Computed values

tetragonal Fe6 Ge1 Pt1 [P4/mmm, #123], -0.8% uniaxial strain parallel to [001] / PBE / mean transverse strain: 0.355 %